{"compound": "BaSr3Pd", "space_group": "I4mm, No. 107", "system": "(100)-oriented surface, 12.1 Å film", "method": "HSE06", "mean density of states in a window of roughly ±0.2 eV centred on EF [states/eV per atom]": 0.573}
{"compound": "Ir2Rh", "space_group": "P-3m1, No. 164", "system": "(10-10)-oriented surface, 9.3 Å film", "method": "HISS", "mean density of states in a window of roughly ±0.2 eV centred on EF [states/eV per atom]": 0.838}
{"compound": "ZnTe", "space_group": "Pmmn", "system": "(100) surface, 8.6 Å film", "method": "GLLB-SC", "calculated bandgap energy [eV]": 2.91, "experiment": "bulk ZnTe (cubic, F-43m): band gap = 2.26 eV (300 K)"}
{"compound": "Fe2Co4Ni3Pd", "space_group": "P1", "method": "PET-OMat-S (machine-learned potential)", "bulk modulus K [GPa]": 165}
{"compound": "Ti3W4", "space_group": "R-3m, No. 166", "system": "(0001)-oriented surface, 12.7 Å film", "method": "HSE06", "electron work function [eV]": 4.52}
{"compound": "TaMo6", "space_group": "I4/mmm, No. 139", "system": "(100)-oriented surface, 4.7 Å film", "method": "SevenNet-0 (machine-learned potential)", "surface energy γ [J m⁻²]": 3.10}
{"compound": "Fe8Si", "space_group": "I4/mmm", "method": "PBEsol", "remark": "doubtful", "mean density of states in a window of roughly ±0.2 eV centred on EF [states/eV per atom]": 1.331, "spin polarization around the Fermi energy [%]": 4.78, "G_Hill [GPa]": 149.7, "VRH-averaged elastic modulus E [GPa]": 356.4, "single-crystal elastic constant C11 [GPa]": 407.5, "single-crystal elastic constant C12 [GPa]": 58.59}
{"compound": "Ga3B5N4As4", "space_group": "Cm, No. 8", "system": "neutral gallium antisite on the arsenic site (site 4 of 4), 32-atom cell", "method": "HSE06", "mean density of states in a window of roughly ±0.4 eV centred on EF [states/eV per atom]": 0.037}